Compound; Symmetry; Case; Method; Work function Φ [eV]
RhZn13; C2/m; (110) surface, ending in 2 Zn over Zn; r²SCAN; 4.3
trigonal barium ruthenium oxide Ba6Ru3O14(0001) surface; No. 143; terminated by 3 O over Ru; r²SCAN; 3.3
Ti2FeRhSb2; R3m; (10-11) surface, ending in Rh over Ti; r²SCAN; 3.5
Er2Ru3Ge5; Ibam; (110) surface, ending in half a plane of Er over 2 Ge; r²SCAN; 4.2
NiZn4; I4/m; (121) surface, ending in NiZn4 over NiZn4; r²SCAN; 4.7
pyrite-type PtSb2; Pa-3; (111) surface, ending in 3 Sb over Sb; r²SCAN; 4.6
orthorhombic scandium nickel boride ScNiB4(211) surface; No. 55; terminated by ScNiB4 over ScNiB4; r²SCAN; 4.4
cubic hafnium niobium oxide Hf3NbO(100) surface; No. 221; terminated by HfNb over Hf2O; r²SCAN; 4.3